DFT results

Task: estimate the r²SCAN result for hexagonal Eu<sub>2</sub>O<sub>3</sub>.
Answer: minimum Eu–O interatomic distance 2.26 Å

Q: What does r²SCAN give for SrCa2Ge6 [P6/mmm]?
A: The shortest Ge–Ge distance is 2.49 Å, the minimum Ca–Ge interatomic distance is 3.32 Å and the minimum Sr–Ge interatomic distance is 3.35 Å.